1. PbBe₄SSe₄ (space group Imm2, No. 44): PET-MAD-S 1.6 (machine-learned potential) lowest optical phonon at the zone centre (negative if imaginary) 23.57 cm⁻¹
2. Pd-In-Ga compound Pd₄InGa (space group P-6m2, No. 187): MACE-MPA-0 (machine-learned potential) lowest optical phonon at the zone centre (negative if imaginary) -26.87 cm⁻¹
3. Cd₆S₃SeTe₂ (space group P3m1, No. 156): PET-OMat-S (machine-learned potential) lowest optical phonon at the zone centre (negative if imaginary) 20.92 cm⁻¹
4. Li-Bi compound LiBi (space group P4/mmm, No. 123), +1.6% uniaxial strain along [100]: PBEsol (remark: doubtful: the k-mesh, or the interpolation on it, may be too coarse) lowest optical phonon at the zone centre (negative if imaginary) 182.0 cm⁻¹
5. B1 MgS, +5.4% shear strain between [001] and [110]: PBE lowest optical phonon at the zone centre (negative if imaginary) 222.4 cm⁻¹, mean electronic relative permittivity 5.430, long-wavelength refractive index (mean over directions) 2.330; vs experimental value: unstrained MgS (Fm-3m): refractive index = 2.271 (at 589 nm, 298 K); unstrained MgS (rock-salt, Fm-3m): electronic permittivity = 5.11
6. GeSi₁₁ (space group Cm, No. 8): PET-MAD-S 1.6 (machine-learned potential) lowest optical phonon at the zone centre (negative if imaginary) 101.4 cm⁻¹
7. SrCaTi2O6 (space group I-42m), -3.6% biaxial strain in the (001) plane: r2SCAN lowest optical phonon at the zone centre (negative if imaginary) -148.3 cm⁻¹, mean electronic relative permittivity 5.635, long-wavelength refractive index (mean over directions) 2.374, birefringence (extraordinary less ordinary index) -0.048
8. white tin (Sn), -2.4% uniaxial strain along [110]: PBEsol lowest optical phonon at the zone centre (negative if imaginary) 49.89 cm⁻¹
9. perovskite KMgH₃, -0.75% biaxial strain in the (001) plane: PBE+D3 lowest optical phonon at the zone centre (negative if imaginary) 179.1 cm⁻¹
10. ZnSiN2 (space group R3m), +2.4% biaxial strain in the (0001) plane: LDA lowest optical phonon at the zone centre (negative if imaginary) 168.1 cm⁻¹
11. Zr₂NTe (space group Pmm2, No. 25): PBE lowest optical phonon at the zone centre (negative if imaginary) 97.86 cm⁻¹
12. PbSrZr₂O₆ (lead strontium zirconium oxide) (space group Pmm2, No. 25): MACE-MPA-0+D3(BJ) (machine-learned potential) lowest optical phonon at the zone centre (negative if imaginary) 51.30 cm⁻¹
13. CdZnO₂ (cadmium zinc oxide) (space group P-4m2, No. 115), +2.4% biaxial strain in the (001) plane: PET-MAD-S 1.6 (machine-learned potential) lowest optical phonon at the zone centre (negative if imaginary) 109.7 cm⁻¹
14. InGaAlP₃ (indium gallium aluminum phosphide) (space group Cm, No. 8), at 2 GPa: PBE lowest optical phonon at the zone centre (negative if imaginary) 78.26 cm⁻¹, mean electronic relative permittivity 9.738, long-wavelength refractive index (mean over directions) 3.121
15. CoCl₂ (cobalt chloride), isolated sheet, +0.75% uniaxial strain along a shortest lattice vector: PW91 lowest optical phonon at the zone centre (negative if imaginary) 152.5 cm⁻¹
16. Sc₂LuAlO₆ (scandium lutetium aluminum oxide) (space group R3, No. 146): MACE-MPA-0 (machine-learned potential) lowest optical phonon at the zone centre (negative if imaginary) 156.2 cm⁻¹
17. SrCo₃O₄ (strontium cobalt oxide) (space group Pm-3m, No. 221): PET-OMat-S (machine-learned potential) lowest optical phonon at the zone centre (negative if imaginary) -173.6 cm⁻¹
18. In₄Al₂N₃As₃ (space group Cm, No. 8): SevenNet-l3i5 (machine-learned potential) lowest optical phonon at the zone centre (negative if imaginary) 51.50 cm⁻¹
19. Be-Ru-Pt compound Be₂RuPt (space group P4/mmm, No. 123), at 8 GPa: r²SCAN+rVV10 lowest optical phonon at the zone centre (negative if imaginary) 122.4 cm⁻¹
20. Mg3STe2 (space group I-4m2): MACE-MPA-0 (machine-learned potential) lowest optical phonon at the zone centre (negative if imaginary) 48.71 cm⁻¹
21. YScGaN3 (space group P3m1), -2% biaxial strain in the (0001) plane: PBE lowest optical phonon at the zone centre (negative if imaginary) 94.05 cm⁻¹, mean electronic relative permittivity 9.729
22. CSi₃O₈ (space group C2, No. 5): MACE-MPA-0+D3(BJ) (machine-learned potential) lowest optical phonon at the zone centre (negative if imaginary) 74.25 cm⁻¹
23. Fe-Co-Au compound FeCoAu (space group Pmm2, No. 25): SevenNet-l3i5 (machine-learned potential) lowest optical phonon at the zone centre (negative if imaginary) -115.4 cm⁻¹
24. zinc-blende ZnSe, +2% uniaxial strain along [111]: PBEsol lowest optical phonon at the zone centre (negative if imaginary) 202.8 cm⁻¹
25. GaSe (gallium selenide), isolated sheet, +0.5% uniaxial strain along a shortest lattice vector: PET-OMAD-S (machine-learned potential) lowest optical phonon at the zone centre (negative if imaginary) 48.87 cm⁻¹
26. rock-salt LiCl, -1% uniaxial strain along [111]: PBE lowest optical phonon at the zone centre (negative if imaginary) 181.3 cm⁻¹
27. Al₃NPAs (space group P3m1, No. 156), +2% biaxial strain in the (0001) plane, other dimensions held: MACE-MPA-0 (machine-learned potential) lowest optical phonon at the zone centre (negative if imaginary) 87.71 cm⁻¹
28. Cd₂STe (space group P6₃mc, No. 186): PBEsol+D3(BJ) lowest optical phonon at the zone centre (negative if imaginary) 19.50 cm⁻¹
29. cuprite (Cu₂O): PET-OMat-S (machine-learned potential) lowest optical phonon at the zone centre (negative if imaginary) 43.54 cm⁻¹
30. Heusler VMn₂Al (space group Fm-3m, No. 225): PBEsol (remark: doubtful) lowest optical phonon at the zone centre (negative if imaginary) 256.3 cm⁻¹
31. Bi₂Te₂S (space group R-3m, No. 166): LDA lowest optical phonon at the zone centre (negative if imaginary) 41.65 cm⁻¹
32. Ga₂AlP₂As (space group P3m1, No. 156): PBE lowest optical phonon at the zone centre (negative if imaginary) 65.49 cm⁻¹